{"compound": "reaction RuCl4(g) + 2/3 B2H6(g) → Ru(s) + 4/3 BCl3(g) + 2 H2(g), per Ru atom deposited", "method": "r2SCAN+rVV10//rev-vdW-DF2", "remark": "this method missed its lab check, putting depositions too far uphill", "ΔE_rxn (electronic) [eV]": -3.63, "Gibbs reaction energy at 200 °C, all gases at 1 bar each [eV]": -4.67, "Gibbs reaction energy at 300 °C, all gases at 1 bar each [eV]": -4.83, "Gibbs reaction energy at 400 °C, all gases at 1 bar each [eV]": -5.00}
{"compound": "the reaction MoF5(g) + 5/2 CH3CH2OH(g) → Mo(s) + 5/2 CH3CHO(g) + 5 HF(g)", "method": "RPBE//rev-vdW-DF2", "remark": "this method missed its lab check, putting depositions too far uphill", "ΔE_rxn (electronic) [eV]": 2.60, "Gibbs reaction energy at 200 °C, all gases at 1 bar each [eV]": -0.30, "Gibbs reaction energy at 300 °C, all gases at 1 bar each [eV]": -0.84, "Gibbs reaction energy at 400 °C, all gases at 1 bar each [eV]": -1.37}
{"compound": "reaction IrCl(CO)3(g) + 1/6 B2H6(g) → Ir(s) + 1/3 BCl3(g) + 3 CO(g) + 1/2 H2(g)", "method": "r2SCAN+rVV10//rev-vdW-DF2", "remark": "this method missed its lab check, putting depositions too far uphill", "ΔE_rxn (electronic) [eV]": 1.58, "Gibbs reaction energy at 200 °C, all gases at 1 bar each [eV]": -0.31, "Gibbs reaction energy at 300 °C, all gases at 1 bar each [eV]": -0.65, "Gibbs reaction energy at 400 °C, all gases at 1 bar each [eV]": -1.00}
{"compound": "reaction Rh(MeCp)(chd)(g) + 1/4 CH3CH2OH(g) → Rh(s) + C6H6(g) + 1/4 CH2CO(g) + 3 C2H2(g) + 2 H2(g)", "system": "chd: 1,3-cyclohexadiene", "method": "rev-vdW-DF2", "remark": "this method missed its lab check, putting depositions too far uphill", "ΔE_rxn (electronic) [eV]": 7.34, "Gibbs reaction energy at 200 °C, all gases at 1 bar each [eV]": 3.02, "Gibbs reaction energy at 300 °C, all gases at 1 bar each [eV]": 2.27, "Gibbs reaction energy at 400 °C, all gases at 1 bar each [eV]": 1.51}
{"compound": "reaction NiCp2(g) + SiH4(g) → NiSi(s) + 2 CpH(g) + H2(g)", "method": "RPBE//rev-vdW-DF2", "remark": "this method missed its lab check, putting depositions too far uphill", "ΔE_rxn (electronic) [eV]": -1.89, "Gibbs reaction energy at 200 °C, all gases at 1 bar each [eV]": -2.38, "Gibbs reaction energy at 300 °C, all gases at 1 bar each [eV]": -2.50, "Gibbs reaction energy at 400 °C, all gases at 1 bar each [eV]": -2.62}
{"compound": "the reaction 9 CoSi2(s) + Co(tmeda)Cl2(g) → 1/2 Si3N4(s) + 10 CoSi(s) + 6 SiC(s) + 1/2 SiCl4(g) + 8 H2(g)", "system": "tmeda: tetramethylethylenediamine", "method": "rev-vdW-DF2", "remark": "this method missed its lab check, putting depositions too far uphill", "ΔE_rxn (electronic) [eV]": -5.91, "Gibbs reaction energy at 200 °C, all gases at 1 bar each [eV]": -11.36, "Gibbs reaction energy at 300 °C, all gases at 1 bar each [eV]": -12.13, "Gibbs reaction energy at 400 °C, all gases at 1 bar each [eV]": -12.90}